Simulation summary

crystal  space group  theory  formation energy [eV per atom]
Sr2FeRuO6  P4/mbm  r²SCAN+U  -2.3
TaV2C2P  P63/mmc  DFT-r2SCAN  -0.7